Simulation summary

Mg6PdIn5 in Cmmm, no. 65 | r2SCAN meta-GGA | Bader volume averaged over Mg sites: 7.4 Å³ | Bader volume averaged over Pd sites: 32.6 Å³ | Bader volume averaged over In sites: 35.6 Å³
LiInZrSe3 in Cmcm, no. 63 | r2SCAN meta-GGA | Bader volume averaged over Li sites: 3.6 Å³ | Bader volume averaged over In sites: 29.6 Å³ | Bader volume averaged over Zr sites: 13.7 Å³ | Bader volume averaged over Se sites: 33.7 Å³
Sr3Sn2N2 in P21/m | r2SCAN+rVV10 | Bader volume averaged over Sr sites: 19.9 Å³ | Bader volume averaged over Sn sites: 36.8 Å³ | Bader volume averaged over N sites: 19.7 Å³
Ca2NiRh4B4 in Fmmm, no. 69 | r2SCAN meta-GGA | Bader volume averaged over Ca sites: 12.4 Å³ | Bader volume averaged over Ni sites: 13.1 Å³ | Bader volume averaged over Rh sites: 17.1 Å³ | Bader volume averaged over B sites: 9.3 Å³
YPt2B2C in I4/mmm | r2SCAN meta-GGA | Bader volume averaged over Y sites: 14.2 Å³ | Bader volume averaged over Pt sites: 18.4 Å³ | Bader volume averaged over B sites: 5.0 Å³ | Bader volume averaged over C sites: 16.0 Å³
Sc2Pt2Al3Si in Cm | r2SCAN meta-GGA | Bader volume averaged over Sc sites: 11.3 Å³ | Bader volume averaged over Pt sites: 31.6 Å³ | Bader volume averaged over Al sites: 10.0 Å³ | Bader volume averaged over Si sites: 18.2 Å³
KBaVS4 in P21/m, no. 11 | r2SCAN+rVV10 | Bader volume averaged over K sites: 21.8 Å³ | Bader volume averaged over Ba sites: 26.1 Å³ | Bader volume averaged over V sites: 9.5 Å³ | Bader volume averaged over S sites: 33.4 Å³
ZrAuGe2 in P4/nmm, no. 129 | r2SCAN meta-GGA | Bader volume averaged over Zr sites: 14.5 Å³ | Bader volume averaged over Au sites: 19.1 Å³ | Bader volume averaged over Ge sites: 19.5 Å³
Ba4Ag3Al in Pmm2, no. 25 | r2SCAN meta-GGA | Bader volume averaged over Ba sites: 34.7 Å³ | Bader volume averaged over Ag sites: 39.4 Å³ | Bader volume averaged over Al sites: 38.1 Å³
K4OI2 in I4/mmm, no. 139 | r2SCAN+rVV10 | Bader volume averaged over K sites: 22.2 Å³ | Bader volume averaged over O sites: 20.8 Å³ | Bader volume averaged over I sites: 61.7 Å³
BaAu5Ge2 in Immm | r2SCAN meta-GGA | Bader volume averaged over Ba sites: 25.3 Å³ | Bader volume averaged over Au sites: 22.6 Å³ | Bader volume averaged over Ge sites: 16.5 Å³
KTlMoCl6 in P-31c, no. 163 | r2SCAN+U+rVV10 | Bader volume averaged over K sites: 21.9 Å³ | Bader volume averaged over Tl sites: 33.1 Å³ | Bader volume averaged over Mo sites: 12.4 Å³ | Bader volume averaged over Cl sites: 33.0 Å³